TlSi3BO8 (space group P-1)
functional: r2SCAN
m_h* (13° from b*): 3.4 m₀
effective mass of holes at an angle of 13° to [1−11]: 4.8 m₀